compound, symmetry, case, functional, result
L10 FePt, P4/mmm, "(110) surface, 7.6 Å film", PBE, magnetization M 1.72 μB per atom
cubic SrTiO3, Pm-3m, "neutral O interstitial, 40-atom cell", PBEsol, total spin moment per cell 2 Bohr magnetons; largest atomic spin magnetic moment 0.705 Bohr magnetons